Computed values

Ca<sub>2</sub>In<sub>7</sub>Sn<sub>2</sub> (C2/m) was studied in r2SCAN meta-GGA, where its N(E<sub>F</sub>) with SOC equals 0.43 per eV per atom.
Within r2SCAN meta-GGA, Pt<sub>8</sub>GaSi<sub>2</sub> (C2/m) is found to have a N(E<sub>F</sub>) with SOC of 0.37 per eV per atom.
Within r2SCAN meta-GGA, LiAc<sub>2</sub>PtO<sub>6</sub> (P2<sub>1</sub>/c) is found to have a N(E<sub>F</sub>) with SOC of 0.52 per eV per atom.
Within r2SCAN meta-GGA, Sr<sub>2</sub>Ir<sub>3</sub>Sn<sub>5</sub> (Ibam) is found to have a N(E<sub>F</sub>) with SOC of 0.43 per eV per atom.
Within r2SCAN meta-GGA, Fe<sub>2</sub>Ni<sub>5</sub>Ir<sub>2</sub> (C2/m) is found to have a N(E<sub>F</sub>) with SOC of 0.93 per eV per atom and a cohesive energy with SOC of 5.00 eV per atom.
Sc<sub>2</sub>IrGa<sub>3</sub> (Fmmm) was studied in r2SCAN meta-GGA, where its N(E<sub>F</sub>) with SOC equals 0.41 per eV per atom.
Within r2SCAN meta-GGA, PtZnAl<sub>4</sub> (I4<sub>1</sub>/amd) is found to have a N(E<sub>F</sub>) with SOC of 0.29 per eV per atom and a cohesive energy with SOC of 4.02 eV per atom.
TaRuZn (Cmcm) was studied in r2SCAN meta-GGA, where its N(E<sub>F</sub>) with SOC equals 0.36 per eV per atom and its cohesive energy with SOC equals 5.32 eV per atom.
Within r2SCAN+rVV10, CeYTh<sub>2</sub>Se<sub>4</sub> (P2/m) is found to have a N(E<sub>F</sub>) with SOC of 0.71 per eV per atom.
Na<sub>3</sub>Cr<sub>2</sub>PaTe<sub>6</sub> (C2/m) was studied in r2SCAN+rVV10, where its N(E<sub>F</sub>) with SOC equals 0.33 per eV per atom.
Sc<sub>4</sub>Bi<sub>2</sub>AsSe (P2/m) was studied in r2SCAN meta-GGA, where its N(E<sub>F</sub>) with SOC equals 0.39 per eV per atom.
Within r2SCAN meta-GGA, BaAu11Si (C2/m) is found to have a N(E<sub>F</sub>) with SOC of 0.26 per eV per atom.
Within r2SCAN+rVV10, TlCePdSe<sub>3</sub> (P2<sub>1</sub>/m) is found to have a N(E<sub>F</sub>) with SOC of 0.29 per eV per atom.
Within r2SCAN meta-GGA, Rh<sub>2</sub>SbAs (P2<sub>1</sub>/m) is found to have a N(E<sub>F</sub>) with SOC of 0.46 per eV per atom.
Within r2SCAN meta-GGA, Hf<sub>2</sub>Pd<sub>3</sub>Pt (P4mm) is found to have a N(E<sub>F</sub>) with SOC of 0.57 per eV per atom.
Ag<sub>3</sub>Au<sub>3</sub>Ga<sub>2</sub> (Cmcm) was studied in r2SCAN meta-GGA, where its N(E<sub>F</sub>) with SOC equals 0.27 per eV per atom.
Within r2SCAN meta-GGA, BaPdAuGe2 (P4/nmm) is found to have a N(E<sub>F</sub>) with SOC of 0.50 per eV per atom.
Within r2SCAN meta-GGA, hafnium dodecaboride (HfB<sub>12</sub>) (Fm-3m) is found to have a N(E<sub>F</sub>) with SOC of 0.10 per eV per atom and a cohesive energy with SOC of 6.37 eV per atom.
half-Heusler DyPtBi was studied in r2SCAN meta-GGA, where its N(E<sub>F</sub>) with SOC equals 0.03 per eV per atom.
Within r2SCAN meta-GGA, Ba<sub>2</sub>SrSbO<sub>6</sub> (Fm-3m) is found to have a N(E<sub>F</sub>) with SOC of 0.56 per eV per atom.
Within r2SCAN meta-GGA, Mg<sub>4</sub>AgSn (C2/c) is found to have a N(E<sub>F</sub>) with SOC of 0.34 per eV per atom.
Within r2SCAN meta-GGA, NiPt<sub>4</sub>Al (Cmmm) is found to have a N(E<sub>F</sub>) with SOC of 0.58 per eV per atom and a cohesive energy with SOC of 5.30 eV per atom.
Hf<sub>2</sub>ZnC (R-3m) was studied in r2SCAN meta-GGA, where its N(E<sub>F</sub>) with SOC equals 0.44 per eV per atom and its cohesive energy with SOC equals 5.93 eV per atom.
PdAu<sub>2</sub>Bi<sub>2</sub>Sb<sub>2</sub> (C2/m) was studied in r2SCAN+rVV10, where its N(E<sub>F</sub>) with SOC equals 0.42 per eV per atom.